Crystal & Space group & Case & Method & Remark & Result & experiment \\
\hline
K₂Na₂ZrSe₄ (potassium sodium zirconium selenide) & C2/m & - & r²SCAN & - & crystallographic density D_x 3.366 g/cm³; nearest-neighbor distance averaged over all atoms 2.843 Å; cell parameter a 16.80 Å; b-axis lattice constant 4.199 Å; c-axis length 8.659 Å; interaxial angle β in the conventional cell 120.9 ° & - \\
SrCuAg intermetallic & P-6m2 & - & mBEEF & doubtful: it includes the strain energy of another functional's geometry & E_f -0.22 eV per atom & - \\
ScGaN₂ (scandium gallium nitride) & P2/m & - & r²SCAN+D3(BJ)-ATM & doubtful: it includes the strain energy of another functional's geometry & E_f -1.20 eV per atom & - \\
LaNbO4 & I41/a & -1.5% uniaxial strain along [001] & r²SCAN & - & static relative permittivity 17.0 & unstrained LaNbO4 (phase not stated): static permittivity = 19.3 (ceramic, sintered at 1250 C) \\